{"formula": "bare monoclinic HfO2(001)", "case": "surface Hf atom (bonded to 5 O, and to S of the adsorbate; 0.8 Å below the adsorbate-free surface's top heavy atom) beside intact adsorbed H2S, coverage 0.95 per nm²", "xc": "r2SCAN on r2SCAN+rVV10 geometries", "remark": "the surface is metastable, as it has a lower form; at best metastable, as a reacted form is lower", "Q_Bader of Hf (ground state) [e]": 2.57, "Bader charge on Hf in the core-hole state, including the charge of the hole [e]": 2.68}